Calculated properties

## bare W(110), TaCl5 adsorbed on a full inhibitor layer of aniline (bound by aniline → C6H6N* + ½ H2; 2.7 per nm²), less one molecule per cell,, 1.48 nm² cell
r2SCAN+rVV10 results
remark: not checked against measurements
molecular E_ads, negative for exothermic adsorption: -3.80 eV

## amorphous SiO2 with 4.1 OH per nm², tris(tert-butoxy)(hydroxy)silane adsorbed on a full inhibitor layer of (dimethylamino)trimethylsilane (bound by SiMe3(NMe2) + H* → SiC3H9* + C2H7N; 2.8 per nm²), less one molecule per cell,, 1.45 nm² cell
ωB97M-V//r2SCAN+rVV10 results
remark: not checked against measurements; one patch of a glass that a learned potential made; the slab has a lower form
molecular E_ads, negative for exothermic adsorption: -1.03 eV

## clean TiN(100), tricarbonyl(cycloheptatriene)molybdenum adsorbed on a full inhibitor layer of bis(dimethylamino)dimethylsilane (bound by SiMe2(NMe2)2 → SiC4H12N* + C2H6N*; 1.1 per nm²), less one molecule per cell,, A = 1.78 nm² per cell
rev-vdW-DF2//r2SCAN+rVV10 results
remark: not checked against measurements
molecular E_ads, negative for exothermic adsorption: -1.59 eV

## amorphous HfO2 with 6.7 OH/nm², trimethylgallium adsorbed on a full inhibitor layer of aniline (bound by aniline + OH* → C6H6N* + H2O; 4.2 per nm²), less one molecule per cell,, A = 1.19 nm² per cell
HSE06-D3(BJ)//r2SCAN+rVV10 results
remark: not checked against measurements; one patch of a glass that a learned potential made
molecular E_ads, negative for exothermic adsorption: -0.76 eV

## clean Ru(0001), tris(dimethylamino)silane adsorbed on a full inhibitor layer of butanethiol (bound by BuSH → C4H9S* + ½ H2; 5.7 per nm²), less one molecule per cell,, A = 1.57 nm² per cell
r2SCAN+rVV10 results
remark: not checked against measurements
molecular E_ads, negative for exothermic adsorption: -0.60 eV

## Ge(100)-(2×1):H with one H per dimer atom, RuO4 adsorbed, A = 1.28 nm² per cell
rev-vdW-DF2//r2SCAN+rVV10 results
remark: not checked against measurements; an electron probably moves on adsorption
molecular E_ads, negative for exothermic adsorption: -0.50 eV

## bare Cu(111), HfCl4 adsorbed on a full inhibitor layer of diethyl disulfide (bound by Et2S2 → 2 C2H5S*; 2.7 per nm²), less one molecule per cell,, 1.48 nm² cell
rev-vdW-DF2//r2SCAN+rVV10 results
remark: not checked against measurements; the inhibitors move aside, over an unknown barrier; the reference layer relaxed to a lower form
molecular E_ads, negative for exothermic adsorption: -1.53 eV

## (2×1)-reconstructed Si(100) with each dimer capped by one NH2 and one H (NH2 groups all on the same side of the row), Mo(CO)6 adsorbed, A = 1.18 nm² per cell
HSE06-D3(BJ)//r2SCAN+rVV10 results
remark: not checked against measurements
molecular E_ads, negative for exothermic adsorption: -0.60 eV

## (110)-oriented Mo with a (2×1) superstructure of O in threefold hollows (one O per two surface Mo atoms), (cyclopentadienyl)tris(dimethylamido)hafnium adsorbed, A = 1.12 nm² per cell
RPBE//r2SCAN+rVV10 results
remark: not checked against measurements; crowded by its periodic images
molecular E_ads, negative for exothermic adsorption: 1.95 eV

## distorted bare cubic TaN(100) surface, tricarbonyl(cycloheptatriene)molybdenum adsorbed, A = 1.54 nm² per cell
r2SCAN+rVV10 results
remark: not checked against measurements; a structure isn't fully relaxed; its electronic state is in doubt; the adsorbed molecule has a nearly broken bond; the ideal slab's distortion is peculiar to this cell
molecular E_ads, negative for exothermic adsorption: -3.83 eV

## clean Co(0001), bis(ethylcyclopentadienyl)ruthenium adsorbed on a full inhibitor layer of trimethoxy(propyl)silane (bound by Si(nPr)(OMe)3 → SiC6H15O3* + ½ H2; 1.4 per nm²), A = 1.47 nm² per cell
optB88-vdW//r2SCAN+rVV10 results
remark: not checked against measurements; the inhibitors move aside, over an unknown barrier
molecular E_ads, negative for exothermic adsorption: -1.15 eV

## clean, unfunctionalized surface of amorphous Al2O3, bis(ethylcyclopentadienyl)ruthenium adsorbed on a full inhibitor layer of aniline (bound by aniline → C6H6N* + H*; 2.7 per nm²), less one molecule per cell,, A = 1.11 nm² per cell
HSE06-D3(BJ)//r2SCAN+rVV10 results
remark: not checked against measurements; crowded by its periodic images; one patch of a glass that a learned potential made
molecular E_ads, negative for exothermic adsorption: -1.45 eV

## amorphous Si3N4 with 4.3 NH2 and 4.3 NH per nm², Mo(CO)6 adsorbed on a full inhibitor layer of octylphosphonic acid (bound by OctPO3H2 + NH2* → PC8H18O3* + NH3; 4.3 per nm²), less one molecule per cell,, 1.16 nm² cell
r2SCAN+rVV10 results
remark: not checked against measurements; one patch of a glass that a learned potential made; the reference layer relaxed to a lower form; the slab has a lower form
molecular E_ads, negative for exothermic adsorption: -0.49 eV

## clean C54-TiSi2(001), H2 adsorbed on a full inhibitor layer of butanethiol (bound by BuSH → C4H9S* + H*; 5.1 per nm²), A = 1.57 nm² per cell
rev-vdW-DF2//r2SCAN+rVV10 results
remark: r2SCAN+rVV10 missed its lab check on layers' densities and losses; the slab has a lower form
molecular E_ads, negative for exothermic adsorption: -0.04 eV